Computed values

Within r²SCAN, a S–vacancy defect pair (S_O–V_Si) in α-quartz SiO₂ (global-minimum configuration found for each charge state) (remark: depends on the cell's size; not checked against measurements) is found to have a V_rel (q = 0) of -11.4 Å³, a rate of change of formation energy with (001) in-plane biaxial tensile strain at charge 0 of -42 meV/%, a strain derivative of the defect formation energy for uniaxial stress along [100] (tensile strain positive), charge state 0, minimum over defect orientations of -74 meV/% and a highest slope of formation energy vs. tensile strain among defect orientations, uniaxial stress along [100], charge 0 of 15 meV/%. Pd on the Sn site (Pd_Sn) in rutile SnO₂ in P4₂/mnm (global-minimum configuration found for each charge state) was studied in HSEsol (remark: not checked against measurements), where its V_rel (q = -1, EF = VBM) equals -0.4 Å³ and its relaxation volume in charge state -1 with the Fermi level at the conduction band minimum equals -8.9 Å³. Within DD-r2SCAN, a Mg–Zn defect pair (Mg_In–Zn_In) in bixbyite In₂O₃ in Ia3̄ (global-minimum configuration found for each charge state) (remark: not checked against measurements) is found to have a V_rel (q = 0) of -7.3 Å³, a (dE_f/dε_∥)_min over orientations, (001) biaxial strain, tension positive, q = 0 of 42 meV/%, a max. slope of formation energy vs. (001) biaxial tensile strain across orientational variants of the defect, charge 0 of 165 meV/%, a strain derivative of the defect formation energy for uniaxial stress along [110] (tensile strain positive), charge state 0, minimum over defect orientations of 8 meV/% and a highest slope of formation energy vs. tensile strain among defect orientations, uniaxial stress along [110], charge 0 of 89 meV/%. Within r²SCAN, a Si–vacancy defect pair (Si_In–V_In) in CuAu-type GaInAs₂ (ordered alloy, ground-state structure in each charge state) (remark: the spin is unsure; not checked against measurements) is found to have a V_rel (q = 0) of -37.5 Å³, a rate of change of formation energy with (001) in-plane biaxial tensile strain at charge 0 of 176 meV/%, a formation energy change per unit tensile strain under uniaxial stress along [100] (tetragonal axes), lowest value over orientations, q = 0 of 54 meV/% and a strain coefficient of the formation energy (tension positive) for uniaxial loading along [100] of the tetragonal cell with free lateral relaxation, most positive over orientations, charge 0 of 119 meV/%. Within HSEsol, an Y–vacancy defect pair (Y_Ca–V_Ca) in cubic CaF₂ (global-minimum configuration found for each charge state) (remark: not checked against measurements) is found to have a V_rel (q = -1, EF = VBM) of 10.5 Å³, a relaxation volume in charge state -1 with the Fermi level at the conduction band minimum of -0.5 Å³, a lowest (most negative or least positive) strain derivative of the formation energy among defect orientations, (001) biaxial tension, charge state -1, Fermi level at the valence band maximum of -91 meV/%, a maximum dE_f/dε over defect orientations for biaxial tensile strain in the (001) plane, q = -1, EF at the VBM of -84 meV/%, a strain derivative of the defect formation energy for uniaxial stress along [110] (tensile strain positive), charge state -1, EF at the VBM, minimum over defect orientations of -28 meV/% and a formation energy change per unit tensile strain under [110] uniaxial stress, highest value over orientations, q = -1, EF at the valence band maximum of -21 meV/%. Within HSEsol, F on O's site next to Y on Hf's site in HfSiO4 in I41/amd (in its lowest form at each charge) (remark: not checked against measurements) is found to have a V_rel (q = +1, EF = VBM) of 9.3 Å³ and a relaxation volume in charge state +1 with the Fermi level at the conduction band minimum of 12.9 Å³. Within HSEsol, an Y–H defect pair (Y_Hf–Hᵢ) in monoclinic HfO₂ in P2₁/c (global-minimum configuration found for each charge state) (remark: not checked against measurements) is found to have a V_rel (q = +1, EF = VBM) of 5.3 Å³ and a relaxation volume in charge state +1 with the Fermi level at the conduction band minimum of 7.1 Å³. A F–Sc defect pair (F_O–Sc_Mg) in MgO in Fm3̄m (global-minimum configuration found for each charge state) was studied in DD-r2SCAN (remark: the spin is unsure; not checked against measurements), where its V_rel (q = 0) equals 12.9 Å³. A F–Ga defect pair (F_O–Ga_Al) in theta-Al₂O₃ (global-minimum configuration found for each charge state) was studied in r²SCAN (remark: the pair may not be bound; not checked against measurements), where its V_rel (q = +1, EF = VBM) equals 3.5 Å³, its relaxation volume in charge state +1 with the Fermi level at the conduction band minimum equals 10.7 Å³, its dE_f/dε_∥ ((001) biaxial strain, tension positive, charge state +1, EF = E_VBM) equals -65 meV/% and its strain derivative of the defect formation energy under uniaxial tension along [100], charge state +1, Fermi level at the VBM equals -8 meV/%. A H interstitial defect (Hᵢ) in CoSi in P2₁3 (ground-state configuration, H adjacent to 3 Co and 3 Si) was studied in r²SCAN (remark: rough, from a coarse k-mesh), where its Ω_rel equals 2.3 Å³. Interstitial Pt in zinc-blende GaAs in F-43m (in its lowest form at each charge) was studied in HSE06, where its V_rel (q = +1, EF = VBM) equals 20.5 Å³, its relaxation volume in charge state +1 with the Fermi level at the conduction band minimum equals 39.3 Å³, its lowest (most negative or least positive) strain derivative of the formation energy among defect orientations, (001) biaxial tension, charge state +1, Fermi level at the valence band maximum equals -130 meV/%, its maximum dE_f/dε over defect orientations for biaxial tensile strain in the (001) plane, q = +1, EF at the VBM equals -93 meV/%, its strain derivative of the defect formation energy for uniaxial stress along [110] (tensile strain positive), charge state +1, EF at the VBM, minimum over defect orientations equals -76 meV/% and its formation energy change per unit tensile strain under [110] uniaxial stress, highest value over orientations, q = +1, EF at the valence band maximum equals -31 meV/%. Within r²SCAN, B interstitial migration in Ta₂C in P3̄m1 (at the energy maximum along the 3D migration pathway, 6 Ta and 1 C around B, host C pushed off regular sites) (remark: rough, from a coarse k-mesh) is found to have an Ω_rel of 10.1 Å³. Within r²SCAN, a Be–H defect pair (Be_Al–Hᵢ) in wurtzite AlN (global-minimum configuration found for each charge state) (remark: not checked against measurements) is found to have a V_rel (q = 0) of 0.1 Å³, a rate of change of formation energy with (001) in-plane biaxial tensile strain at charge 0 of 100 meV/% and a strain coefficient of the formation energy for uniaxial stress along [100], tension positive, charge state q = 0 of 36 meV/%. Within HSE06, a Si–H defect pair (Si_B–Hᵢ) in cubic BAs in F4̄3m (global-minimum configuration found for each charge state) (remark: not checked against measurements) is found to have a V_rel (q = 0) of 15.8 Å³, a rate of change of formation energy with (001) in-plane biaxial tensile strain at charge 0 of -219 meV/%, a strain derivative of the defect formation energy for uniaxial stress along [110] (tensile strain positive), charge state 0, minimum over defect orientations of -137 meV/% and a highest slope of formation energy vs. tensile strain among defect orientations, uniaxial stress along [110], charge 0 of -77 meV/%. Within HSE06, Mn on the Zn site (Mn_Zn) in sphalerite ZnTe (global-minimum configuration found for each charge state) (remark: not checked against measurements) is found to have a V_rel (q = 0) of 6.9 Å³, a rate of change of formation energy with (001) in-plane biaxial tensile strain at charge 0 of -19 meV/% and a strain coefficient of the formation energy for uniaxial stress along [110], tension positive, charge state q = 0 of -9 meV/%. Within r²SCAN, a C–Fe defect pair (C_O–Fe_Ga) in monoclinic Ga₂O₃ (global-minimum configuration found for each charge state) (remark: the pair may not be bound; not checked against measurements) is found to have a V_rel (q = 0) of 6.9 Å³.